DFT results

With r2SCAN, we obtain for the (100) surface of CaMgPt2Al [I-4m2] (10.2 Å film) a surface energy of 1.14 J/m².
With HSE06, we obtain for the (010) surface plane of LaYNiCu [Amm2, #38] (5.6-Å-thick slab) (remark: doubtful: it includes the strain energy of another functional's geometry) a surface energy of 1.09 J/m².